First-principles data

Task: estimate the r²SCAN+rVV10 result for tetragonal AcCuSb2 [P4/nmm, no. 129].
Answer: interband ε2 (3 eV) 19 and interband ε2 (5 eV) 8.6